DFT results

diamond cubic elemental silicon (Fd-3m), pair made of Zn on a lattice site and Ge on a lattice site, charge 0, spin 1, about Cs symmetry, nucleus: Si with 3 Si at 2.33 to 2.35 Å and 1 Zn at 2.44 Å, 3.92 Å from the atom with the most spin, mean of 2 alike by PBEsol on HSE06 geometries (remark: the ground state is unsure; the isotropic part lacks core polarization) -> ²⁹Si Fermi contact term -27.0 MHz, axial spin-dipolar term b of the ²⁹Si A-tensor (A∥ = a_iso + 2b) -9.48 MHz
4H-carborundum, pair made of the H interstitial and a vacant Si site, 4H polytype, charge -1, spin 1, on the hexagonal site of Si, about C3v symmetry, nucleus: Si with 4 C at 1.88 to 1.89 Å, 4.65 Å from the atom with the most spin, mean of 3 alike by HSE06 (remark: the isotropic part lacks core polarization) -> ²⁹Si Fermi contact term -1.35 MHz, axial spin-dipolar term b of the ²⁹Si A-tensor (A∥ = a_iso + 2b) -0.30 MHz
β-Si3N4 (P63/m), Fe on Si's site, charge -1, spin 5/2, about Cs symmetry, nucleus: Si with 4 N at 1.68 to 1.75 Å, 3.01 Å from the atom with the most spin, mean of 3 alike by PBEsol on HSE06 geometries (remark: the isotropic part lacks core polarization) -> ²⁹Si Fermi contact term -3.49 MHz, axial spin-dipolar term b of the ²⁹Si A-tensor (A∥ = a_iso + 2b) -0.51 MHz